First-principles data

Pt₂GeSi₂ [P1̄, #2], neutral vacant Pt site (VPt) (9-fold site), 30-atom cell | HSEsol | DOS within ~0.4 eV of E_F: 0.277 states/eV per atom
Pd₆BaSb₄ [P6̄m2, #187], Bi substituting for Sb (BiSb) (9-fold site), 1 in 12 | r2SCAN meta-GGA | DOS within ~0.4 eV of E_F: 0.467 states/eV per atom
Ti₃WO₈ [Immm, #71], neutral vacant Ti site (VTi) (site 2 of 2), 36-atom cell | r2SCAN meta-GGA | DOS within ~0.4 eV of E_F: 0.281 states/eV per atom | spin polarization ratio near the Fermi energy: 39.39 % | total magnetic moment per cell: 1.981 μ_B | max. atomic spin moment m_s: 0.311 μ_B
Ti3IrO [I4/mcm] | r2SCAN meta-GGA | DOS within ~0.4 eV of E_F: 0.719 states/eV per atom
Mg4LaZn8 [C2/m], neutral Zn-on-Mg antisite (site 1 of 2), 26-atom cell | DFT (PBEsol) | DOS within ~0.4 eV of E_F: 0.302 states/eV per atom
RuV₁₅ [Pm3̄m, #221] | DFT-LDA | DOS within ~0.4 eV of E_F: 1.464 states/eV per atom
Ga₄Ni₈V₃Zr [Pm3̄m, #221] | MGGAC | DOS within ~0.4 eV of E_F: 0.730 states/eV per atom
V2Nb3Ta2C7 [R3m], Ge substituting for C (site 6 of 7), 14.3% Ge | r2SCAN+SOC | DOS within ~0.4 eV of E_F: 0.448 states/eV per atom
Sc₃Te₂Se₂ [P1̄, #2], Y substituting for Sc (YSc) (next to 3 Se and 3 Te), 1 in 12 | HSE06 hybrid DFT | DOS within ~0.4 eV of E_F: 0.275 states/eV per atom
Zn₄Cu₂Mg [I4/mmm, #139], In substituting for Mg (InMg), 1 in 4 | DFT-LDA | DOS within ~0.4 eV of E_F: 0.303 states/eV per atom
InAg₃ [I4/mmm, #139], Ga substituting for In (GaIn), 20% Ga | r2SCAN meta-GGA (remark: doubtful: the k-mesh, or the interpolation on it, may be too coarse) | DOS within ~0.4 eV of E_F: 0.275 states/eV per atom
Pu3Al [P4mm] | DFT (PBEsol) | DOS within ~0.4 eV of E_F: 2.464 states/eV per atom | max. atomic spin moment m_s: 3.556 μ_B